Calculated properties

[r2SCAN+rVV10] MgAg4Cd2Sn [R-3m]: density of states within about 0.2 eV of the Fermi level = 0.252 states/eV per atom